First-principles data

According to r2SCAN+rVV10, SrLa2Ga2ZrN6 (Cc) has a volume of 15 Å³/atom.
At the r²SCAN level, Zn7Ge(SH)12Cl4 (C2) shows a density of 2.62 g/cm³, an energy above competing phases of 30 meV/atom and a cohesive energy of 2.88 eV/atom.